DFT results

## BiInTe2 (space group R-3m, #166)
PET-OMAD-S (machine-learned potential) results
Voigt–Reuss–Hill shear modulus: 17.44 GPa
polycrystalline Young's modulus (Hill): 45.18 GPa
single-crystal elastic constant C11: 62.75 GPa
single-crystal elastic constant C12: 20.10 GPa
single-crystal elastic constant C13: 31.32 GPa
single-crystal elastic constant C33: 41.84 GPa

## Ba3Sr5Sn16 (space group Pm, #6)
PET-OMAD-S (machine-learned potential) results
Voigt–Reuss–Hill shear modulus: 12.91 GPa
polycrystalline Young's modulus (Hill): 33.17 GPa
highest zone-center phonon frequency of the computed cell: 171.3 cm-1
alloy formation enthalpy from the Pnma parent compounds BaSn2 and SrSn2: 14.99 meV per atom
Hill-averaged Poisson ratio: 0.285
polycrystalline longitudinal elastic wave velocity vl: 2.687 km/s

## NaTaN2 (space group I-42d)
DFT-PBEsol results
Voigt–Reuss–Hill shear modulus: 36.16 GPa
polycrystalline Young's modulus (Hill): 92.40 GPa
single-crystal elastic constant C11: 120.7 GPa
single-crystal elastic constant C12: 33.46 GPa
single-crystal elastic constant C13: 55.35 GPa

## LaGeTaO6 (space group P-31c, #163)
DFT-PBEsol results
Voigt–Reuss–Hill shear modulus: 57.13 GPa
polycrystalline Young's modulus (Hill): 152.1 GPa
single-crystal elastic constant C11: 277.7 GPa
single-crystal elastic constant C12: 137.3 GPa
single-crystal elastic constant C13: 99.29 GPa

## B5P3AsSb (space group R3m, #160)
DFT-PBEsol results
Voigt–Reuss–Hill shear modulus: 130.5 GPa
polycrystalline Young's modulus (Hill): 301.4 GPa
single-crystal elastic constant C11: 329.2 GPa
single-crystal elastic constant C12: 57.90 GPa
single-crystal elastic constant C13: 43.25 GPa
single-crystal elastic constant C33: 362.6 GPa

## Al6P2AsSb3 (space group P3m1, #156)
DFT-PBEsol results
Voigt–Reuss–Hill shear modulus: 33.24 GPa
polycrystalline Young's modulus (Hill): 85.05 GPa
single-crystal elastic constant C11: 112.3 GPa
single-crystal elastic constant C12: 43.01 GPa
single-crystal elastic constant C13: 33.29 GPa

## Y2ScCu3O6 (space group C2/m, #12)
MACE-MPA-0 (machine-learned potential) results
Voigt–Reuss–Hill shear modulus: 38.91 GPa
polycrystalline Young's modulus (Hill): 105.2 GPa
highest zone-center phonon frequency of the computed cell: 627.5 cm-1
alloy formation enthalpy from the R-3m parent compounds ScCuO2 and YCuO2: 16.47 meV per atom
Hill-averaged Poisson ratio: 0.351
polycrystalline longitudinal elastic wave velocity vl: 6.000 km/s

## Y3PtGa3Si2 (space group P-62m)
SevenNet-0 (machine-learned potential) results
Voigt–Reuss–Hill shear modulus: 20.73 GPa
polycrystalline Young's modulus (Hill): 57.40 GPa
single-crystal elastic constant C11: 94.79 GPa
single-crystal elastic constant C12: 72.67 GPa
single-crystal elastic constant C13: 69.58 GPa
single-crystal elastic constant C33: 142.5 GPa

## Sb2S2Te (space group R-3m, #166)
rev-vdW-DF2 results
Voigt–Reuss–Hill shear modulus: 22.30 GPa
polycrystalline Young's modulus (Hill): 55.42 GPa
single-crystal elastic constant C11: 82.75 GPa
single-crystal elastic constant C12: 29.30 GPa
single-crystal elastic constant C13: 21.56 GPa

## TaPt2Ni (space group I-4m2, #119)
PET-OMat-S (machine-learned potential) results
Voigt–Reuss–Hill shear modulus: 90.64 GPa
polycrystalline Young's modulus (Hill): 242.1 GPa
single-crystal elastic constant C11: 322.4 GPa
single-crystal elastic constant C12: 227.7 GPa
single-crystal elastic constant C13: 190.9 GPa
single-crystal elastic constant C33: 343.6 GPa

## InAlGa2S6 (space group Cm, #8)
DFT-PBEsol results
Voigt–Reuss–Hill shear modulus: 33.35 GPa
polycrystalline Young's modulus (Hill): 86.28 GPa
Hill-averaged Poisson ratio: 0.294
polycrystalline longitudinal elastic wave velocity vl: 5.384 km/s
transverse sound velocity vt of the polycrystalline aggregate: 2.910 km/s

## NbWIrO9 (space group P3m1, #156)
PET-OMat-S (machine-learned potential) results
Voigt–Reuss–Hill shear modulus: 99.55 GPa
polycrystalline Young's modulus (Hill): 255.6 GPa
single-crystal elastic constant C11: 324.3 GPa
single-crystal elastic constant C12: 104.2 GPa
single-crystal elastic constant C13: 159.9 GPa
single-crystal elastic constant C33: 274.3 GPa

## B33 ZrAl
PET-OMAD-S (machine-learned potential) results
Voigt–Reuss–Hill shear modulus: 59.65 GPa
polycrystalline Young's modulus (Hill): 149.9 GPa
Hill-averaged Poisson ratio: 0.257
polycrystalline longitudinal elastic wave velocity vl: 5.971 km/s
transverse sound velocity vt of the polycrystalline aggregate: 3.415 km/s
Debye temperature from elastic constants: 422.0 K

## InGa2As2Sb (space group Cm, #8)
DFT-PBEsol results
Voigt–Reuss–Hill shear modulus: 29.14 GPa
polycrystalline Young's modulus (Hill): 74.45 GPa
Hill-averaged Poisson ratio: 0.278
Vickers hardness (empirical model): 4.400 GPa
polycrystalline longitudinal elastic wave velocity vl: 4.151 km/s
transverse sound velocity vt of the polycrystalline aggregate: 2.303 km/s

## BaSrAg2P2 (space group P-3m1, #164)
N12 results
Voigt–Reuss–Hill shear modulus: 38.62 GPa
polycrystalline Young's modulus (Hill): 95.43 GPa
single-crystal elastic constant C11: 139.2 GPa
single-crystal elastic constant C12: 45.91 GPa
single-crystal elastic constant C13: 30.83 GPa

## BePbPAs (space group I212121, #24)
PET-OMAD-S (machine-learned potential) results
Voigt–Reuss–Hill shear modulus: 33.72 GPa
polycrystalline Young's modulus (Hill): 85.80 GPa
Hill-averaged Poisson ratio: 0.272
polycrystalline longitudinal elastic wave velocity vl: 4.173 km/s
transverse sound velocity vt of the polycrystalline aggregate: 2.335 km/s
Debye temperature from elastic constants: 277.8 K

## LaYSe4 (space group C2/m, #12)
DFT-PBEsol results
Voigt–Reuss–Hill shear modulus: 16.06 GPa
polycrystalline Young's modulus (Hill): 44.26 GPa
highest zone-center phonon frequency of the computed cell: 271.5 cm-1
Hill-averaged Poisson ratio: 0.378
polycrystalline longitudinal elastic wave velocity vl: 3.863 km/s
transverse sound velocity vt of the polycrystalline aggregate: 1.712 km/s

## AgMg2GaS4 (space group I-42m, #121)
DFT-PBEsol results
Voigt–Reuss–Hill shear modulus: 19.54 GPa
polycrystalline Young's modulus (Hill): 53.21 GPa
single-crystal elastic constant C11: 81.45 GPa
single-crystal elastic constant C12: 58.54 GPa
single-crystal elastic constant C13: 55.86 GPa

## ScInPbBr6 (space group P312, #149)
PET-OMat-S (machine-learned potential) results
Voigt–Reuss–Hill shear modulus: 4.58 GPa
polycrystalline Young's modulus (Hill): 12.29 GPa
single-crystal elastic constant C11: 26.23 GPa
single-crystal elastic constant C12: 16.76 GPa
single-crystal elastic constant C13: 8.74 GPa
single-crystal elastic constant C33: 12.09 GPa

## CuAl7 (space group P4/mmm, #123)
DFT-PBEsol results
Voigt–Reuss–Hill shear modulus: 35.67 GPa
polycrystalline Young's modulus (Hill): 94.71 GPa
single-crystal elastic constant C11: 126.4 GPa
single-crystal elastic constant C12: 88.68 GPa
single-crystal elastic constant C13: 65.09 GPa
single-crystal elastic constant C33: 134.5 GPa

## BaAg2S2 (space group I4/mmm, #139)
PET-OMAD-S (machine-learned potential) results
Voigt–Reuss–Hill shear modulus: 25.54 GPa
polycrystalline Young's modulus (Hill): 67.21 GPa
single-crystal elastic constant C11: 105.3 GPa
single-crystal elastic constant C12: 39.82 GPa
single-crystal elastic constant C13: 39.93 GPa
single-crystal elastic constant C33: 97.61 GPa

## RuPdSi2 (space group Fm-3m)
MACE-MPA-0 (machine-learned potential) results
Voigt–Reuss–Hill shear modulus: 18.59 GPa
polycrystalline Young's modulus (Hill): 54.24 GPa
single-crystal elastic constant C11: 231.8 GPa
single-crystal elastic constant C12: 216.5 GPa
single-crystal elastic constant C44: 33.09 GPa
Hill-averaged Poisson ratio: 0.459

## K4PdPtS4 (space group Cm, #8)
DFT-PBEsol results
Voigt–Reuss–Hill shear modulus: 15.14 GPa
polycrystalline Young's modulus (Hill): 39.98 GPa
highest zone-center phonon frequency of the computed cell: 352.4 cm-1
alloy formation enthalpy from the Cmc21 parent compounds K2PdS2 and K2PtS2: 0.023 meV per atom
Hill-averaged Poisson ratio: 0.320
polycrystalline longitudinal elastic wave velocity vl: 3.783 km/s

## Hg3Te2I2 (space group I213)
vdW-DF-cx results
Voigt–Reuss–Hill shear modulus: 5.12 GPa
polycrystalline Young's modulus (Hill): 14.30 GPa
single-crystal elastic constant C44: 11.58 GPa

## Sc2InGaN4 (space group Cmmm)
PET-OMAD-S (machine-learned potential) results
Voigt–Reuss–Hill shear modulus: 121.7 GPa
polycrystalline Young's modulus (Hill): 301.6 GPa
Hill-averaged Poisson ratio: 0.239
polycrystalline longitudinal elastic wave velocity vl: 7.594 km/s
transverse sound velocity vt of the polycrystalline aggregate: 4.447 km/s
Debye temperature from elastic constants: 657.2 K

## Ta2CSn (space group R-3m, #166)
MACE-MPA-0 (machine-learned potential) results
Voigt–Reuss–Hill shear modulus: 80.52 GPa
polycrystalline Young's modulus (Hill): 210.7 GPa
single-crystal elastic constant C11: 314.6 GPa
single-crystal elastic constant C12: 131.1 GPa
single-crystal elastic constant C13: 113.2 GPa
single-crystal elastic constant C33: 303.9 GPa

## Ti4N (space group Pm-3m, #221)
PET-OMAD-S (machine-learned potential) results
Voigt–Reuss–Hill shear modulus: 63.81 GPa
polycrystalline Young's modulus (Hill): 167.9 GPa
single-crystal elastic constant C11: 215.7 GPa
single-crystal elastic constant C12: 120.0 GPa
single-crystal elastic constant C44: 77.39 GPa
Hill-averaged Poisson ratio: 0.316

## Ba2MgSe3 (space group Immm, #71)
PET-MAD-S 1.6 (machine-learned potential) results
Voigt–Reuss–Hill shear modulus: 23.70 GPa
polycrystalline Young's modulus (Hill): 60.35 GPa
Hill-averaged Poisson ratio: 0.273
polycrystalline longitudinal elastic wave velocity vl: 3.979 km/s
transverse sound velocity vt of the polycrystalline aggregate: 2.223 km/s
Debye temperature from elastic constants: 234.8 K

## In4S3 (space group R-3m, #166)
DFT-PBEsol results
Voigt–Reuss–Hill shear modulus: 18.46 GPa
polycrystalline Young's modulus (Hill): 49.24 GPa
single-crystal elastic constant C11: 72.38 GPa
single-crystal elastic constant C12: 35.21 GPa
single-crystal elastic constant C13: 39.96 GPa
single-crystal elastic constant C33: 68.81 GPa

## AgZnVS2O2 (space group C2, #5)
DFT-PBEsol results
remark: doubtful
Voigt–Reuss–Hill shear modulus: 8.31 GPa
polycrystalline Young's modulus (Hill): 21.24 GPa
Hill-averaged Poisson ratio: 0.278
polycrystalline longitudinal elastic wave velocity vl: 2.573 km/s
transverse sound velocity vt of the polycrystalline aggregate: 1.426 km/s
Debye temperature from elastic constants: 178.5 K

## Ta10SiGe (space group C2/m, #12)
PET-OMat-S (machine-learned potential) results
Voigt–Reuss–Hill shear modulus: 49.16 GPa
polycrystalline Young's modulus (Hill): 135.4 GPa
highest zone-center phonon frequency of the computed cell: 289.6 cm-1
Hill-averaged Poisson ratio: 0.377
polycrystalline longitudinal elastic wave velocity vl: 4.075 km/s
transverse sound velocity vt of the polycrystalline aggregate: 1.809 km/s

## CaPdCuGa (space group R3m)
PET-OMAD-S (machine-learned potential) results
Voigt–Reuss–Hill shear modulus: 25.05 GPa
polycrystalline Young's modulus (Hill): 64.84 GPa
single-crystal elastic constant C11: 134.8 GPa
single-crystal elastic constant C12: 62.74 GPa
single-crystal elastic constant C13: 22.65 GPa
single-crystal elastic constant C33: 54.48 GPa